ordered BeSiAs1.5P0.5(11-1) slab (space group C2, monoclinic), outermost layer BeAs, subsurface SiAs, from the bulk band edges | HSE06 | VBM depth below vacuum: 5.62 eV
ZnFeAlO4 (space group Imma), (110) surface, ending in half a plane of Zn over FeAlO4 | r2SCAN+U | computed surface electronic gap: 2.01 eV
ordered MoTe0.5SeS0.5(0001) slab (space group P3m1, trigonal), outermost layer Se, subsurface Mo, Se and Te | r2SCAN+rVV10 | E_vac − E_F: 4.72 eV
BaMg5As4 (space group P-3m1), Se on As's site, site 2d at 1/3 2/3 0.85 | r2SCAN with HSE06 band edges | ε(0/+) − E_v: 1.37 eV | E_c − ε(0/+): 0.02 eV
MgV2O4 (space group I41/a, tetragonal), Vac_{Mg} migration, ion charge: 2, path: the easiest | HSE06 on a learned potential's paths | migration energy barrier: 0.57 eV
monoclinic ZrO2, Hf-Hf pair (Hf_{Zr}–Hf_{Zr}) | HSE06 | binding energy E_b ((Hf_{Zr}-Hf_{Zr})[0] from Hf_{Zr}[0] + Hf_{Zr}[0], isolated defects minus complex): 0.00 eV
ordered SnSe1.5S0.5 (space group P-1, triclinic) | HSE06 | computed E_g (monolayer): 1.56 eV
NbV3O10(102) slab (space group P-4m2, tetragonal), outermost layer O, subsurface O (out of VO3), half a layer of O, NbO2 (out of NbO3), V (out of VO) and O and, on the other side, outermost layer O (out of VO), subsurface O (out of NbO3), half a layer of O, VO2 (out of VO3), V and VO | r2SCAN+rVV10 | average surface energy of the two slab faces: 0.33 J/m² | mean direction-averaged surface stress (tensile positive): 0.8 N/m
Lu2WO6 (space group P2/c, monoclinic), Lu–W antisite pair, charge: 0 | r2SCAN | energy cost of swapping two nearby atoms: 2.58 eV
Sc3NiSi3(001) slab (space group C2/m, monoclinic), outermost layer ScSi, subsurface Sc | r2SCAN | outward shift δz of outer Sc atoms with respect to mid-slab: -0.01 Å | outward shift δz of outer Si atoms with respect to mid-slab: 0.07 Å
cubic ZrW2O8 (space group P213, cubic), Er replacing Zr (Er_{Zr}) | r2SCAN with HSE06 band edges | number of unpaired non-4f electrons (q = +1): 0.00 | number of unpaired non-4f electrons (q = 0): 1 | number of unpaired non-4f electrons (q = -1): 0.00
GaAs, Si-vacancy pair (Si_{Ga}–V_{As}) | HSE06 (remark: Si_Ga–v_As can rearrange into a lower defect) | ε(0/2+) − E_v: 0.53 eV | E_c − ε(0/2+): 0.82 eV
MgScRhO4(001) slab (space group Imma, orthorhombic), outermost layer half a layer of Mg, subsurface Sc2O4, from the bulk band edges | r2SCAN | EA: 2.63 eV
Ba2AgSb (space group Fm-3m, cubic), Te replacing Sb (Te_{Sb}), in the growth that favours it most | r2SCAN+rVV10 with HSE06 band edges | energy of defect formation with the Fermi level at the gap centre: 1.01 eV
NdMnB4(010) slab (space group Pbam, orthorhombic), outermost layer 2 B, subsurface Nd | r2SCAN | E_vac − E_F: 3.75 eV
Mg3Si6P8 (space group P4332), interstitial H, in the growth that favours it most | r2SCAN with HSE06 band edges | energy of defect formation with the Fermi level at the gap centre: 1.15 eV
AgCu2SbS4 (space group I-42m, tetragonal), interstitial H (H_{i}), in the growth that favours it most | r2SCAN with HSE06 band edges (remark: further charges may be stable) | energy of defect formation with the Fermi level at the gap centre: 1.18 eV
SrZn5(001) slab (space group Pnma, orthorhombic), outermost layer Zn, subsurface Zn and SrZn2 | r2SCAN | outward shift δz of outer Zn atoms with respect to mid-slab: -0.21 Å
CuInTe2 (space group I-42d), Mg on Cu's site, in the growth that favours it most | r2SCAN+rVV10 with HSE06 band edges (remark: further charges may be stable) | formation energy at the VBM for charge state +1: -0.05 eV | formation energy at the VBM for charge state 0: 0.96 eV
chalcopyrite In0.5Ga0.5P, C replacing P (C_{P}), in the growth that favours it most | r2SCAN with HSE06 band edges | energy of defect formation with the Fermi level at the gap centre: 1.93 eV
Sn3Se4(0001) slab (space group R-3m, rhombohedral), outermost layer Se, subsurface Sn | r2SCAN+rVV10 | E_vac − E_F: 5.27 eV
Si2SeS3 (space group Cm), F on Se's site | r2SCAN+rVV10 with HSE06 band edges | number of unpaired electrons (q = +1): 0.00 | number of unpaired electrons (q = 0): 1 | number of unpaired electrons (q = -1): 0.00
ilmenite-type LiNbO3 (space group R-3), interstitial Li, in the growth that favours it most | r2SCAN with HSE06 band edges (remark: further charges may be stable) | formation energy at the VBM for charge state +1: -3.55 eV | formation energy at the VBM for charge state 0: 1.05 eV
ordered In0.2Al0.8Sb(110) slab (space group Imm2, orthorhombic), outermost layer half a layer of In, subsurface Sb, from the bulk band edges | r2SCAN+rVV10 | VBM depth below vacuum: 4.85 eV
Ag2CdSnS4 (space group Pc, monoclinic), Al replacing Sn (Al_{Sn}), in the growth that favours it most | r2SCAN+rVV10 with HSE06 band edges (remark: further charges may be stable) | energy of defect formation with the Fermi level at the gap centre: 0.42 eV
K4Ti3S14 (space group C2/c), (10-1) surface, ending in S over K, from the bulk band edges | HSE06 | VBM depth below vacuum: 5.21 eV
CdGaPS (space group R3m, rhombohedral), P vacancy (V_{P}) | DD-RSH-CAM (remark: further charges may be stable) | ε(+/3+) − E_v: 0.78 eV | E_c − ε(+/3+): 1.60 eV | ε(0/+) − E_v: 1.51 eV | E_c − ε(0/+): 0.86 eV | ε(−/0) − E_v: 1.70 eV | E_c − ε(−/0): 0.67 eV
AgMg2AlSe4 (space group I-42m), (101) surface, ending in half a plane of Ag over Se | r2SCAN+rVV10 | surface energy σ: 0.64 J/m²
yellow TlI(001) slab, outermost layer half a layer of TlI, subsurface TlI | r2SCAN+rVV10 | mean tensile surface stress (τ_11 + τ_22)/2: 0.1 N/m
K4ThMo4O16(100) slab (space group I41/a, tetragonal), outermost layer O (out of MoO), subsurface K, O, Mo (out of MoO) and 2 O | r2SCAN | outward shift δz of outer O atoms with respect to mid-slab: 0.09 Å
CaCo2As2(103) slab (space group I4/mmm, tetragonal), outermost layer Co, subsurface As | r2SCAN | outward shift δz of outer Co atoms with respect to mid-slab: -0.43 Å
4H-SiC, Ge-Si pair (Ge_{Si}–Si_{C}) | HSE06 (remark: Ge_Si–Si_C(0) can rearrange into a lower defect) | magnetic moment (q = 0): 0 μ_B